DFT results

Formula, Space group, System, Method, Remark, Electron affinity [eV]
Be2CdSe3, "Fdd2, #43", "(010) face, 17.4 Å slab", r2SCAN, -, 3.1
Sc2Sb2STe5, -, 2D form, HSE06, doubtful, 4.1
vanadyl dibromide (VOBr2), "Immm, #71", "2D form, 1L", r2SCAN+D3(BJ), -, 6.4
InGa2As2Sb, "Cm, #8", "(010) face, 6.3 Å slab", r2SCAN, -, 4.6
BaPb2F5I, "P4/nmm, #129", "(100) face, 12.0 Å slab", r2SCAN, -, 3.2
orthorhombic perovskite SmRhO3, -, "(100) face, 5.7 Å slab", HSE06, -, 3.6
Hf2CN4, "P-3m1, #164", "(11-20) face, 7.0 Å slab", mTASK, -, 1.4
SrNiF6, "R-3m, #166", "(11-20) face, 7.1 Å slab", HSE06, -, 6.7
ordered HfS1.5Se0.5, -, 2D form, r2SCAN+rVV10, -, 5.0
magnesium carbodiimide (MgCN2), "R-3m, #166", "(10-10) face, 7.5 Å slab", HISS, -, 3.5
In2TeMoO8, "Cmmm, #65", "(010) face, 6.9 Å slab", r2SCAN, -, 4.6
YFBr2, "P63/mmc, #194", "2D form, 3 ML", LDA, -, 3.9
NaMg2InSe4, "I-42m, #121", "(100) face, 9.4 Å slab", r2SCAN, -, 3.9
Fr3FeF6, "Fm-3m, #225", "(110) face, 6.8 Å slab", HSE06, -, 1.5
Ba3Si2As4, "C2/c, #15", "(001) face, 6.5 Å slab", HSE06, -, 2.6
Hf4TiSSe9, -, "neutral Ti-on-Hf antisite (site 2 of 4) in a sheet, 30-atom cell", HSE06, -, 5.0
BiRhBr6, "C2, #5", "2D form, 1L", HISS, -, 4.4
Mn2SnF6, "P-31m, #162", "(11-20) face, 5.5 Å slab", PBEsol, -, 3.0
platinum(IV) sulfide (PtS2), "Pbca, #61", "2D form, 2 ML", vdW-DF-cx, -, 4.0
AgCoCl3, -, "neutral chlorine vacancy (site 1 of 3) in a sheet, periodic cell with 20 atoms", PBEsol, not the ground state, 5.7
CaSn2Te3, "P-3m1, #164", "(11-20) face, 8.9 Å slab", HSE06, -, 3.2
chlorothiodithiazyl chloride (N2S3Cl2), "P21, #4", "2D form, 1L", r2SCAN+D4, doubtful, 4.6
GeSc2Te4, "I-4m2, #119", "(100) face, 11.6 Å slab", PBEsol, -, 4.4
yttrium sesquisulfide (Y2S3), "Pnma, #62", "(010) face, 7.7 Å slab", r2SCAN+D3(BJ), -, 3.7